r²SCAN+rVV10 predicts that dysprosium sulfofluoride (space group P4/nmm) (remark: 4f levels left out) has a calculated Kane energy EP of the lowest direct interband transition of 0.00 eV.